Computed values

Within RPBE//r2SCAN+rVV10, the etch step (*O)3Si(OH) + H2O(g) → (*O)2Si(OH)2 + *OH (H2O breaking the Si-O back bond, with a neighbouring group of the surface as the proton's relay) on α-cristobalite SiO2(101) surface with 4.9 NH2 groups per nm² (1.63 nm² cell) (remark: not checked against measurements; the surface is metastable, as it has a lower form) is found to have an adsorption energy of the pre-reaction complex (negative if exothermic) of -0.25 eV, an energy of the product state with respect to the non-interacting reactants of 0.48 eV and a ΔEr for the best of the sites examined (separated reactants to product) of 0.39 eV.